Simulation summary

At the PBEsol level, niobium replacing aluminum in α-Al2O3 (charge -1, 3 unpaired electrons) shows a distance from Nb to O (the 3 nearest O) of 2.10 Å, a stretching force constant between Nb and O (the 3 nearest O) of 12.1 eV/Å², a distance from Nb to O (the 4th to 6th nearest O) of 2.16 Å and a stretching force constant between Nb and O (the 4th to 6th nearest O) of 8.8 eV/Å². According to PBEsol, niobium replacing hafnium in baddeleyite-type HfO2 (charge +1) has a distance from Nb to O (the 5th nearest O) of 2.09 Å, a stretching force constant between Nb and O (the 5th nearest O) of 3.7 eV/Å², a distance from Nb to O (the 6th nearest O) of 2.17 Å, a stretching force constant between Nb and O (the 6th nearest O) of 1.7 eV/Å², a distance from Nb to O (the 7th nearest O) of 2.22 Å and a stretching force constant between Nb and O (the 7th nearest O) of -1.3 eV/Å².